| crystal | symmetry | system | functional | remark | result |
|---|---|---|---|---|---|
| single gas-phase pair of neutral Sn and Xe atoms | - | lowest electronic state found | scalar-relativistic r2SCAN | - | E_HOMO at R = 1.4 Å -3.59 eV; E_HOMO at R = 1.5 Å -3.63 eV; E_HOMO at R = 1.6 Å -3.66 eV; E_HOMO at R = 1.8 Å -3.69 eV; E_HOMO at R = 2 Å -3.74 eV; E_HOMO at R = 2.2 Å -3.80 eV |
| amorphous In-Ga-Zn oxide (In:Ga:Zn = 1:4:1) | - | Ga atom (with a share of the trapped electrons; neighbours O at 1.86 and 1.94 Å; H at 2.15 Å; nearest metal Zn at 2.40 Å; 2.15 Å from the defect) at an O vacancy holding one H (charge -1; as H on metal; the missing O was bonded to 3 Ga; nearest metals Ga at 1.8 Å, Ga at 2.2 Å, Ga at 2.4 Å, Ga at 2.8 Å and Zn at 3.2 Å) | HSE06 ΔSCF on r2SCAN geometries | not checked against measurements; a learned potential made the glass; it may ionize in a larger cell; metals trap two of the electrons, and in HSE06 such forms are almost never as stable as charge +1; without the cell's charged background, about 0.2 eV higher per unit of positive charge | gallium 2p core-level binding energy minus its mean value in the film without defects -0.86 eV |
| Pt (platinum) | Fm-3m | B-steps, running along a close-packed direction with triangular microfacets, on the (111) surface, unreconstructed, one layer high, from the vicinal (775) surface with terraces 15.2 Å wide | RPBE on rescaled PBEsol geometries | such dipoles came out smaller than the few measured ones | electric dipole moment of one repeat length of step (positive for work function change ΔΦ < 0) 0.175 D |
| hcp Ru(10-11) with one adsorbed N atom per cell | - | cut with its top layer 0.34 Å above the next, 105 Å² surface cell | LAK + Boltzmann transport | the same calculation in r2SCAN missed its lab check | diffusivity of surface scattering, 1 - p (0 if perfectly specular) 0.678; ⟨Δρ·d⟩ per surface, average over current directions, thick film 6.10 μΩ cm nm; surface-scattering contribution to the resistivity–thickness product per surface, thick-film limit, current along [1-210] 5.58 μΩ cm nm; surface-scattering contribution to the resistivity–thickness product per surface, thick-film limit, current along [10-1-2] 6.61 μΩ cm nm; cross section for diffuse scattering per defect 16.1 Å²; excess ρ·t over the clean surface for a normalized defect density of 1 nm⁻² 1.45 μΩ cm nm |
| porous organosilicate glass (SiCOH) with a CH3:Si ratio of 2:3 (Si27C18O45H54 model) | - | reaction Si-O + HBr → Si-Br + H-O of one molecule with one Si-O bond, at one 1.64 Å bond picked for a low transition state, with the attacked Si bonded to 3 O and 1 C, and the leaving O to 2 Si at an angle of 133° to the bond, before the molecule comes | r2SCAN+rVV10 | the glass is a bond-switching model | Bader charge on the attacked Si atom 3.16 e; Bader charge on the leaving O atom -1.64 e |
| the aqueous cleavage of the In-O bond of [In(OH)3-OSi(OH)3]⁻ (a cluster model of a silicate of In) by acid hydrolysis with H3O⁺ | - | 3 further explicit waters, etchant at 1 mol/L, hydrolysis | ωB97M-V/SMD//B3LYP-D4 | this method missed its lab check; includes the metal's uptake of water; the metal may hold too few waters; forms with a further bridge, which can be much lower, were left out | electronic energy of the pre-reaction complex with respect to the separated reactants -135.5 kJ/mol; Eel(TS) − ΣE_el(isolated reactants) for In–O cleavage -97.9 kJ/mol; electronic energy change from the isolated reactants to the product complex -115.6 kJ/mol |
| gas-phase dissociative ionization e⁻ + MgCl(NEt2) → MgCl⁺ + NEt2 + 2 e⁻ | - | - | B2GP-PLYP-D3(BJ)//ωB97X-D3(BJ) | not checked against measurements | thermodynamic threshold energy at 0 K 10.77 eV |
| single Na atom on freestanding 1T-PtSe2 monolayer with one Se vacancy in the top Se layer | - | - | rev-vdW-DF2 on r2SCAN+rVV10 geometries | not checked against measurements | activation energy for passing through the sheet from above, starting from the landing site 2.83 eV; penetration barrier from below, relative to the landing site 2.45 eV |
| W(110) with 3.5 Cl per nm² on its terrace | - | etch step *WCl + *Cl → WCl2(g) (the W is an adatom, and takes Cl from the terrace), 1.13 nm² cell | transition-state theory on RPBE//r2SCAN+rVV10 | not checked against measurements; the products lie above the transition state | log10 of the rate constant for crossing the barrier (in s⁻¹) at 25 °C -1.9; log10 of the rate constant for crossing the barrier (in s⁻¹) at 250 °C 4.4; log10 of the rate constant for crossing the barrier (in s⁻¹) at 600 °C 7.7 |
| CH2CHCHCHCHCHCC/Cu(111) adsorption system | - | - | rev-vdW-DF2 | - | shortest C–Cu bond length between adsorbate and surface 1.95 angstrom; longest C-C bond length in the adsorbate 1.44 angstrom |
| layered hexagonal AlN doped with 41.7 cat% Sc, held flat | - | clamped to the wurtzite phase's (0001) plane at +2% biaxial strain, one quasi-random Al28Sc20N48 cell | DFT-LDA | not checked against measurements | a-axis lattice parameter 3.368 angstrom; c lattice parameter 4.324 angstrom |
| a free-standing (0001) film of 6 cation layers cut from wurtzite (P63mc) ZnO | - | 2×2 cell, with 2 × (Cl⁻ added on the positive face and H⁺ added on the negative face) per 36 Å² cell | r2SCAN+rVV10 | not checked against measurements; sensitive to the arrangement of H; the k-mesh can miss a band edge | IP of the P+ surface 7.16 eV; ionisation energy I of the surface with negative bound charge 4.73 eV; electron affinity of the positive polar surface 5.82 eV; E_vac − E_CBM at the negative polar face 3.39 eV; calculated band gap Eg (counting any surface states) 1.34 eV |